Calculated properties

At the mBJ level, a v$_\text{Sb}$[0] center in cobalt triantimonide skutterudite (calculated in a cell of 32 atoms) shows a total spin magnetic moment of the cell of 1 μ_B and a largest atomic spin magnetic moment of 0.814 μ_B.
According to GGA-PBE, a v$_\text{In}$[0] center in indium mononitride (InN) in F$\bar{4}$3m (calculated in a cell of 32 atoms) has a total spin magnetic moment of the cell of 3.074 μ_B and a largest atomic spin magnetic moment of 0.706 μ_B.
At the GGA-PBEsol level, a v$_\text{Cl}$[0] center in CaCH$_{2}$O$_{3}$Cl in C2/m (calculated in a cell of 32 atoms) shows a total spin magnetic moment of the cell of 1 μ_B and a largest atomic spin magnetic moment of 0.093 μ_B.
At the GGA-PBE level, a v$_\text{Li}$[0] center (next to 6 Li and 4 N) in Li$_{16}$Nb$_{2}$N$_{8}$O in R$\bar{3}$ (calculated in a cell of 27 atoms) shows a total spin magnetic moment of the cell of 0.999 μ_B and a largest atomic spin magnetic moment of 0.147 μ_B.
At the GGA-PBEsol level, a v$_\text{Mg}$[0] center (site 2 of 3) in Mg$_{5}$ZnO$_{6}$ in Cmmm (calculated in a cell of 24 atoms) (remark: doubtful: the moment doesn't fit the electron count, so bands are partly filled on this k-mesh) shows a total spin magnetic moment of the cell of 1.875 μ_B and a largest atomic spin magnetic moment of 0.184 μ_B.
At the PBEsol+D3(BJ) level, a v$_\text{Sn}$[0] center in ordered Sn$_{0.5}$Ge$_{0.5}$O$_{2}$ in Cmmm (calculated in a cell of 24 atoms) shows a total spin magnetic moment of the cell of 3.924 μ_B and a largest atomic spin magnetic moment of 0.644 μ_B.
At the DFT-LDA level, a W$_\text{i}$[0] center in ordered W$_{0.5}$Mo$_{0.5}$SeTe in P3m1 (24-atom supercell at +2.25% (0001) epitaxial strain) (remark: doubtful) shows a total spin magnetic moment of the cell of 0.025 μ_B and a largest atomic spin magnetic moment of 0.013 μ_B.
At the GGA-PBEsol level, a neutral Mg vacancy in rutile MgF2 in P42/mnm (under +1.5% of biaxial strain in the (001) plane, 24-atom cell) shows a total spin magnetic moment of the cell of 1.999 μ_B and a largest atomic spin magnetic moment of 0.363 μ_B.
At the r²SCAN level, a neutral Ba vacancy (site 1 of 2) in Ba3ZrHf2O9 in P4/mmm (30-atom cell) (remark: doubtful) shows a total spin magnetic moment of the cell of 2 μ_B.
At the GGA-PBEsol level, Al substituting for Ge (4-fold site) in gamma-Ge3N4 in Fd-3m (1 in 12) (remark: doubtful: the moment doesn't fit the electron count, so bands are partly filled on this k-mesh) shows a total spin magnetic moment of the cell of 0.811 μ_B and a largest atomic spin magnetic moment of 0.032 μ_B.
According to GGA-PBEsol, a Zr$_\text{Nb}$ center in fergusonite yttrium orthoniobate (1/4 substitution) (remark: doubtful: the moment doesn't fit the electron count, so bands are partly filled on this k-mesh) has a total spin magnetic moment of the cell of 0.889 μ_B and a largest atomic spin magnetic moment of 0.156 μ_B.
At the GGA-PBE level, a v$_\text{Ge}$[0] center (site 1 of 5) in Sn$_{2}$Ge$_{5}$Si$_{5}$ in P3m1 (calculated in a cell of 36 atoms) (remark: doubtful: the moment doesn't fit the electron count, so bands are partly filled on this k-mesh) shows a total spin magnetic moment of the cell of 0.758 μ_B and a largest atomic spin magnetic moment of 0.062 μ_B.
According to rVV10, Cu substituting for Co in CoCl2 in C2/m (1 in 12) has a total spin magnetic moment of the cell of 4 μ_B and a largest atomic spin magnetic moment of 2.492 μ_B.
At the GGA-PBE level, a neutral Te vacancy (site 3 of 5) in a sheet of Bi2Sb2SeTe5 (20-atom cell) (remark: doubtful) shows a total spin magnetic moment of the cell of 0.000 μ_B.
At the GGA-PBEsol level, As substituting for S (7-fold site) in K6ZnS4 in P63mc (12.5% As) shows a total spin magnetic moment of the cell of 1 μ_B and a largest atomic spin magnetic moment of 0.258 μ_B.
At the r²SCAN level, a C$_\text{N}$ center (next to 1 Ga and 3 In) in InGaAlN$_{3}$ in P3m1 (1/18 substitution) (remark: doubtful: the moment doesn't fit the electron count, so bands are partly filled on this k-mesh) shows a total spin magnetic moment of the cell of 0.750 μ_B and a largest atomic spin magnetic moment of 0.218 μ_B.
According to revPBE, a neutral Cd vacancy (6-fold site) in inverse spinel Cd2SnO4 in Imma (28-atom cell) (remark: doubtful) has a total spin magnetic moment of the cell of 1.996 μ_B.
According to DFT-LDA, Fe substituting for In (next to 1 As and 3 P) in CuPt-ordered In2PAs in R3m (1 in 14) (remark: doubtful: the moment doesn't fit the electron count, so bands are partly filled on this k-mesh) has a total spin magnetic moment of the cell of 4.25 μ_B and a largest atomic spin magnetic moment of 2.881 μ_B.
According to GGA-PBEsol, B substituting for C in CO2 in P3121 (1 in 18) has a total spin magnetic moment of the cell of 0.916 μ_B and a largest atomic spin magnetic moment of 0.067 μ_B.
According to optB88-vdW, Ag substituting for Pd in Cs4PdPtC4 in P-3m1 (1 in 4) (remark: doubtful) has a total spin magnetic moment of the cell of 0.499 μ_B and a largest atomic spin magnetic moment of 0.099 μ_B.
According to GGA-PBE, a Ga$_\text{Si}$ center (site 2 of 2) in ordered Mg$_{0.5}$Zn$_{0.5}$SiO$_{3}$ in R3 (25% Ga-doped) has a total spin magnetic moment of the cell of 0.998 μ_B and a largest atomic spin magnetic moment of 0.125 μ_B.
At the DFT-LDA level, a Zn$_\text{Mn}$ center in Sc$_{2}$MnSe$_{4}$ in I4$_{1}$/amd (1/4 substitution) shows a total spin magnetic moment of the cell of 15 μ_B and a largest atomic spin magnetic moment of 4.312 μ_B.
According to GGA-PBEsol, Ga substituting for Ge (6-fold site) in Ge3Si3N8 in R-3m (1 in 6) has a total spin magnetic moment of the cell of 0.998 μ_B and a largest atomic spin magnetic moment of 0.086 μ_B.
According to GGA-PBEsol, a Rb$_\text{i}$[0] center in RbMg$_{2}$AsSe in I$\bar{4}$m2 (biaxially strained by -1% in the (001) plane (ordered-cell indices), supercell of 25 atoms) (remark: doubtful) has a total spin magnetic moment of the cell of 0.110 μ_B and a largest atomic spin magnetic moment of 0.001 μ_B.